Calculated properties

formula & system & theory & remark & result \\
\hline
platinum interstitial in amorphous Ta₄N₅ & largest interstitial voids as initial sites, relaxed, arithmetic mean over sites & r2SCAN & a learned potential made the glass & net atomic charge of Pt at its resting site from Bader analysis -0.92 e; QTAIM atomic volume of Pt at the equilibrium position 21.1 Å³; magnetic moment of Pt at its equilibrium site 0.0 μ_B; minimum interatomic distance to Pt at its resting site 2.34 angstrom \\
hydroxylated monoclinic HfO₂ (1̄11) facet with 2.3 terminal OH and 2.3 μ-OH groups per nm² & surface Hf atom (bonded to 6 O, and to N of the adsorbate; 1.8 Å below the adsorbate-free surface's top heavy atom) beside intact adsorbed benzotriazole, surface concentration Γ = 0.76 nm⁻² & HSE06 ΔSCF on r2SCAN+rVV10 geometries & its lab check passed, but had no case like this; its calibration, in a metal, may not carry over; less sure for a transition metal in a compound & hafnium 4f7/2 ionisation energy referred to the adsorbate-free surface's vacuum level after calibration against a single measured line 21.43 eV \\
the gas-phase dissociative ionization e⁻ + Ge(OMe)4 → Ge(OMe)3⁺ + OCH3 + 2 e⁻ & - & r2SCAN-D4//ωB97X-D3(BJ) & not checked against measurements & thermodynamic threshold (T = 0 K) 10.71 eV \\
gas-phase reaction ScCp3 → ScCp2 + Cp & - & r2SCAN-D4//PBE0-D3(BJ) & not checked against measurements & BDE at 298 K 291.0 kJ mol⁻¹ \\
non-crystalline In-Zn oxide of metal composition In:Zn = 1:2 & In atom (with a share of the trapped electrons; neighbours O at 2.15, 2.21, 2.24 and 2.62 Å; nearest metal Zn at 2.62 Å; 3.01 Å from the defect) at interstitial H (charge -1; as a hydroxyl; nearest metals Zn at 2.3 Å, Zn at 2.6 Å, Zn at 2.6 Å, Zn at 2.6 Å and Zn at 2.7 Å) & HSE06 ΔSCF on r2SCAN geometries & not checked against measurements; a learned potential made the glass; it may ionize in a larger cell; metals trap two of the electrons, and in HSE06 such forms are almost never as stable as charge +1; without the cell's charged background, about 0.2 eV higher per unit of positive charge & XPS chemical shift ΔE_b of the In 3d level relative to its mean in the defect-free film -0.43 eV \\
outward diffusion of B at the Ru/Si-terminated CsCl-type RuSi(110) surface & absorbed B (up to 2.15 Å deep) to adsorbed, each in its lowest-energy site, 1.4 atoms/nm² & rev-vdW-DF2 + harmonic transition-state theory & not checked against measurements; a host atom moved far off its site & decadic logarithm of the 200 °C rate coefficient in s⁻¹ 12.6; decadic logarithm of the 300 °C rate coefficient in s⁻¹ 12.6; decadic logarithm of the 400 °C rate coefficient in s⁻¹ 12.7 \\
interstitial Mo atom in a-SiO₂ with an OH:Si ratio of 1:6 & +2 charge state, Fermi level at the middle of the gap, averaged over supercells using the most stable site in each & r2SCAN & not checked against measurements; the glass is a bond-switching model; the glass settled further in some cells & solution energy referenced to bulk Mo 4.17 eV; solution energy relative to a free molybdenum atom -1.45 eV \\
aqueous conversion of [Sr(H2PO4)(H2O)7]⁺ (square antiprismatic, singlet, ligand bound by 1 phosphoryl O, protonated at phosphoryl O ×2) to [Sr(H2PO4)(H2O)6]⁺ (capped trigonal prismatic, singlet, ligand bound by 1 phosphoryl O, protonated at phosphoryl O ×2) & balanced by liquid water; ligand, in any protonation state: phosphate & r2SCAN-D4/SMD//B3LYP-D4 with no outer waters & not checked against measurements & change in standard Gibbs free energy at 25 °C 5.2 kJ mol⁻¹ \\